With DFT-r2SCAN, we obtain for orthorhombic Hf₃B₄ (space group No. 71) (remark: without LO-TO splitting) a maximum zone-center phonon frequency (no LO-TO splitting) of 732 cm-1.
Calculations on Co7Ge (space group Fm-3m) with DFT-PBEsol yield a heat of formation of 0.0 eV atom⁻¹.
With DFT (LDA), we obtain for CuGe2Sb2As (space group Cm) a D(E) averaged from about 0.4 eV below to about 0.4 eV above EF of 0.150 states/eV per atom.
Calculations on orthorhombic MoCoRh₅Al (space group No. 47) with DFT-PBEsol yield a heat of formation of -0.4 eV atom⁻¹.
Calculations on rhombohedral In₅B₂NSb₆ (space group No. 160) with DFT-r2SCAN yield a V/N of 28 Å³/atom.
With DFT-r2SCAN, we obtain for K2CdTiO4 (space group I-4) a unit-cell parameter a of 5.907 Å, a unit-cell edge length c of 7.943 Å, a crystallographic density Dx of 3.625 g/cm^3 and an average nearest-neighbor distance ⟨dNN⟩ of 2.094 Å.
Calculations on rock-salt PbTe (space group Fm-3m) (+1.5% uniaxial strain along [110]) with DFT-PBEsol yield a lowest zone-center optical phonon frequency (negative if imaginary) of 35.85 cm-1.
Calculations on rhombohedral Ga₅B₂As₄Sb₃ (space group No. 160) with SevenNet-l3i5 (machine-learned potential) yield a lowest zone-center optical phonon frequency (negative if imaginary) of 23.78 cm-1.
With r2SCAN+SOC, we obtain for trigonal TaMoN₂ (space group No. 150) a D(E) averaged from about 0.4 eV below to about 0.4 eV above EF of 0.485 states/eV per atom.
With DFT (LDA), we obtain for monoclinic LuScGe₂O₇ (space group No. 5) (remark: doubtful: it includes the strain energy of another functional's geometry) a heat of formation of -2.9 eV atom⁻¹.
Calculations on CsLiZnSe2 (space group I-4m2) with DFT-PBEsol yield a lowest zone-center optical phonon frequency (negative if imaginary) of 58.39 cm-1, a mean electronic dielectric constant ε∞ of 5.401, an orientationally averaged refractive index in the long-wavelength limit of 2.324 and a Δn (ne − no) of -0.162.
Calculations on tetragonal ZrTaSi (space group No. 129) with GAM yield a D(E) averaged from about 0.4 eV below to about 0.4 eV above EF of 0.441 states/eV per atom.
With DFT-PBEsol, we obtain for Nb2W3 (space group R-3m) a calculated band-gap energy of 0.0 eV.
With DFT-r2SCAN, we obtain for tetragonal Pt₅Pd (space group No. 123) a unit-cell parameter a of 2.779 Å, a unit-cell edge length c of 11.81 Å, a crystallographic density Dx of 19.70 g/cm^3 and an average nearest-neighbor distance ⟨dNN⟩ of 2.776 Å.
With TM, we obtain for RhNi2Ag3 (space group P4/mmm) a D(E) averaged from about 0.2 eV below to about 0.2 eV above EF of 1.182 states/eV per atom, a near-EF spin polarization of -60.30 % and a maximum local spin moment of 0.709 μ_B.
Calculations on cubic Y₃InN (space group No. 221) with DFT-r2SCAN yield a crystallographic density Dx of 5.902 g/cm^3, an average nearest-neighbor distance ⟨dNN⟩ of 2.604 Å, a unit-cell parameter a of 4.810 Å and a mean distance between the yttrium site and the 2 closest atoms of 2.405 Å.
With PBEsol+D4, we obtain for hexagonal RbBrCl₂ (space group No. 194) an εs of 5.
Calculations on trigonal Ca₃Al₃Si₂TaO₁₄ (space group No. 150) with r2SCAN+rVV10 (remark: doubtful: it includes the strain energy of another functional's geometry) yield a heat of formation of -3.4 eV atom⁻¹.
With DFT-HSE06, we obtain for Sc2ZnSnO6 (space group R3) (+2% uniaxial strain along [0001]) a calculated smallest direct gap of 4.797 eV.
With MACE-MPA-0 (machine-learned potential), we obtain for NaCdPTe4 (space group I-4) a heat of formation of -0.2 eV atom⁻¹.
Calculations on tetragonal RhCu₂In (space group No. 123) with DFT (LDA) yield a D(E) averaged from about 0.2 eV below to about 0.2 eV above EF of 0.240 states/eV per atom and a mean Fermi speed of 6.719 10⁵ m/s.
With DFT-PBEsol, we obtain for Y3RuNi2 (space group P4/mmm) a bulk modulus B of 102 GPa.
With CAM-B3LYP, we obtain for tetragonal KLiMgS₂ (space group No. 119) a calculated smallest direct gap of 7.360 eV.
Calculations on rhombohedral Mg₃Ga₂O₆ (space group No. 160) (-0.8% (0001) biaxial strain) with DFT-r2SCAN yield a V/N of 11 Å³/atom.